Calculated properties

According to PBEsol, Ti at the coincidence interface of Ir(111) with N-terminated WC-type TaN(0001) (one solute atom per 1.02 nm², matched at 16:13 surface cells, rotated by 13.9°, TaN strained by 2.7% and 2.7%) (remark: the same calculation in r2SCAN missed its lab check; an idealized interface, with no sites tried inside the TaN; the fracture surfaces are metastable) has a ΔW_sep per solute atom (Rice-Wang), solute on the Ir fracture surface, negative for embrittlement of 0.27 eV.
According to r²SCAN+rVV10//rev-vdW-DF2, the reaction H2O* → OH* + H* on Rh(111) precovered with 1.9 acac per nm² (1.57 nm² cell, acac: acetylacetonate) (remark: not checked against measurements; the slab's lower magnetic state isn't used) has an energy of reaction with all species adsorbed separately of 0.16 eV.
At the optB88-vdW//rev-vdW-DF2 level, breakdown of Al(C₂H₅)F already adsorbed on Al/Ru-terminated RuAl(110) into AlF* and C₂H₅* (remark: this method puts whole depositions too far uphill) shows an energy of reaction with all species adsorbed separately of -0.24 eV.
At the DD-PBE0 on HSE06 geometries level, the vacancy-lanthanum pair (V(O)–La(Al)) in α-Al₂O₃ in #167 (charge -1, spin 1/2, about C1 symmetry, nucleus: O with 4 Al at 1.86 to 2.06 Å, 2.9 Å from the atom with the most spin) shows a ¹⁷O A_iso of -24.9 MHz, an A_dip(¹⁷O) (A∥ = A_iso + 2A_dip) of -2.96 MHz, a ¹⁷O quadrupole coupling constant of 2.75 MHz and a net unpaired spin inside the atomic Voronoi polyhedron of 0.024 electrons.
At the transition-state theory on r²SCAN+rVV10 level, the reaction Si-O + H2 → Si-H + H-O of one molecule with one Si-O bond in amorphous SiOₓ with x = 1.5 (modelled as Si44O66) (at one 1.6 Å bond picked as typical, with the attacked Si bonded to 4 O, and the leaving O to 2 Si at an angle of 156° to the bond) (remark: not checked against measurements; the glass is a bond-switching model; the attacked bond doesn't fully break; a higher saddle may lie on the way; no tunnelling or back reaction) shows a log₁₀ A (pre-exponential factor A in s⁻¹, with zero-point correction, 900 °C) of 11.9.
According to r²SCAN+rVV10, the ligand transfer F* + Hhfac → hfac* + HF, which hands hfac to a top Hf atom (originally bonded to 5 F and 1 O) on amorphous HfO₂ film surface carrying 6.7 fluorine atoms per nm² (surface unit cell of 1.19 nm²) (remark: this method missed its lab check on barriers; a higher saddle may lie on the way; a lower path may exist; a more strongly bound state lies off this path; one patch of a glass that a learned potential made; the barrier may be largely the molecule's release from another site; the surface is metastable, as it has a lower form) has a max_(i<j) (E_j − E_i) along the reaction path, including desorption of 1.05 eV.
At the binary-encounter-Bethe (BEB) theory on G0W0 levels//ωB97X-D3(BJ) level, gaseous Si(CH2Ph)(OMe)3 (name: (benzyl)trimethoxysilane) (remark: this method missed its lab check) shows a maximum total electron-impact ionization cross section of 34.0 Å².
According to HSE06, a manganese atom occupying an aluminum lattice site (Mn(Al)) in luzonite Ga₀.₇₅Al₀.₂₅As (ordered phase of the alloy) (remark: not converged with the cell's size; less sure for a partly filled d or f shell; this method missed its lab check) has an acceptor ionization energy (1-/0) of 0.05 eV and a (1-/0) CTL below the CBM of 1.63 eV.